PBEsol predicts that monoclinic ordered Tl2Cd0.5Hg0.5S2 (P2/m) has a S-site bond distance averaged over the first neighbor shell of 2.353 angstrom.
PBEsol gives GdTaS4 (C2/c) a S-site bond distance averaged over the first neighbor shell of 2.391 angstrom.